Simulation summary

Calculations on the V_Al-Zr_Al complex in AlN (charge +1, spin 3/2, about Cs symmetry, nucleus: N with 3 Al at 1.87 to 1.89 Å, with the most spin, mean of 2 alike) with r2SCAN on HSE06 geometries (remark: the ground state is unsure) yield a quadrupole coupling eQVzz/h of ¹⁴N of 5.40 MHz and a net spin on the atom (in its Voronoi cell) of 0.812 electrons.